La4GaSb in C2/c, (100) surface, 8.2 Å film by r2SCAN+SOC → electronic density of states near the Fermi level (within about 0.2 eV) 1.303 states/eV per atom
scheelite-type barium tungsten oxide, hafnium incorporated on the tungsten sublattice, 1 out of 4 by GGA-PBEsol → ΔE_sub 2.9 eV